Calculated properties

YNbSn (P4/nmm), (100) surface, 8.3 Å film by HSE06 (remark: doubtful: it includes the strain energy of another functional's geometry) -> surface energy 1.5 J/m2
Te₄O₉ (R-3, rhombohedral), Pd replacing Te (6-fold site), 1 in 8 by r²SCAN -> net spin moment of the cell 2 μB, largest spin moment on one atom 0.263 μB
ordered Zr₀.₈₇₅Ti₀.₁₂₅N (P4/mmm, tetragonal) by r²SCAN -> density of states within about 0.4 eV of the Fermi level 0.337 states/eV per atom
(101) Ag₉Cu surface (P4/m, tetragonal), 10.1 Å film by HSE06 -> density of states within about 0.2 eV of the Fermi level 0.229 states/eV per atom
Ba3Au3Ag2 (Cmcm), (110) surface, 8.8 Å film by HSE06 -> density of states within about 0.2 eV of the Fermi level 0.508 states/eV per atom
(010) GaAl₂As₂Sb surface (Imm2, orthorhombic), 6.2 Å film by LDA -> work function 4.9 eV
(001) PdSnS surface (P2₁3, cubic), 9.2 Å film by GGA-PBEsol -> surface energy 0.8 J/m2
Zn₂Cr₃GaSe₈ (R-3m, rhombohedral), neutral Zn vacancy defect, 28-atom cell by r²SCAN (remark: not the ground state; doubtful: the moment doesn't fit the electron count, so bands are partly filled on this k-mesh) -> theoretical widest gap near the Fermi level 0.360 eV, theoretical gap between filled and empty levels 0.000 eV
Ti₅MoMn₆, slab cut parallel to the (001) plane, about 12 Å thick ({110} on the underlying cubic axes), with Zr for the outermost Ti by r²SCAN (remark: doubtful) -> net magnetic moment 0.6 μB/atom
cubic cadmium sulfide (F-43m, cubic), Ir replacing Cd, 1 in 16 by BLYP (remark: doubtful: it includes the strain energy of another functional's geometry) -> substitution energy 3.1 eV
In₆SSe₈ (Cm, monoclinic), neutral Se vacancy defect (site 3 of 8), 45-atom cell by r²SCAN+D3(BJ) (remark: doubtful: the cells may differ in a second way, such as a distortion that only some of them made, so their differences needn't come from the stated change) -> theoretical widest gap near the Fermi level 0.773 eV, theoretical gap between filled and empty levels 0.773 eV
Pt₃SSe₃Te₂ (Cm, monoclinic), neutral Pt vacancy defect (next to 5 Se and 1 Te), 27-atom cell by rev-vdW-DF2 (remark: doubtful: the average over energy may be far from the value at the Fermi level itself, and can even change the other way) -> density of states within about 0.4 eV of the Fermi level 0.287 states/eV per atom